compound; system; theory; remark; shortest bond from adsorbate Co to surface O [Å]; shortest bond from adsorbate C to surface Al [Å]; largest change in Co-C bond length on adsorption [Å]; largest change in C-C bond length on adsorption [Å]
CoCp2 adsorbed on bare α-Al2O3(0001); undissociated, 0.73 molecules/nm²; r2SCAN+rVV10; "partly dissociated, with a bond stretched by over 18%; a dense layer's value rather than a lone molecule's"; 2.01; 2.07; 2.077; 0.050